a-Sc0.9Al0.1O1.5–Ge interface
functional: dielectric-dependent PBE0
remark: a learned potential made the glass; this method failed its lab check
computed insulator bandgap Eg: 5.959 eV